Computed values

[HISS] monoclinic HfO₂, vacancy on the O sublattice complexed with a H interstitial, at the O site with 3 Hf neighbors (average distance 2.08 Å), spin moment 0 μB in the +1 charge state and 1 μB in the 0 charge state (remark: one charge is never the lowest (negative U); such values missed their lab check): reorganization energy in charge state +1, from the optimized geometry of charge state 0 = 1.03 eV, Huang–Rhys factor on the q = +1 potential energy surface, starting from the q = 0 structure = 26, accepting-mode phonon energy ħΩ for charge state +1, along the +1/0 configuration coordinate = 33 meV, accepting-mode phonon energy ħΩ for charge state 0, along the +1/0 configuration coordinate = 31 meV